We ran DFT-r2SCAN on Al$_{7}$Ca$_{2}$Sr$_{5}$ in #166 and found that its net magnetization is 0.00 Bohr magnetons per atom. When O$_{9}$Ta$_{7}$Ti$_{2}$ in #123 is calculated with DFT-PBE, the net magnetization is 0.00 Bohr magnetons per atom. When PbGe10Te6 in R-3m is calculated with r²SCAN+rVV10, the net magnetization is 0.00 Bohr magnetons per atom. When CaGe$_{2}$Ni in #63 is calculated with DFT-r2SCAN, the net magnetization is 0.00 Bohr magnetons per atom. When Br$_{3}$OP in #62 is calculated with r²SCAN+D4, the net magnetization is 0.00 Bohr magnetons per atom. We ran DFT-r2SCAN on GdPtGa in Pnma and found that its net magnetization is 0.00 Bohr magnetons per atom. When B$_{2}$MgO$_{6}$Sr$_{2}$ in #12 is calculated with DFT-PBE, the net magnetization is 0.00 Bohr magnetons per atom. We ran DFT-r2SCAN on LuNi in #63 and found that its net magnetization is 0.00 Bohr magnetons per atom. We ran DFT-r2SCAN on BaRu3Sn6 in Cmcm and found that its net magnetization is 0.00 Bohr magnetons per atom. We ran r²SCAN+rVV10 on Cl$_{4}$SeTl$_{2}$ in #123 and found that its net magnetization is 0.00 Bohr magnetons per atom. When BeKO$_{4}$V in #82 is calculated with DFT-r2SCAN, the net magnetization is 0.00 Bohr magnetons per atom. When HfBO in P-3m1 is calculated with r²SCAN+rVV10, the net magnetization is 0.00 Bohr magnetons per atom.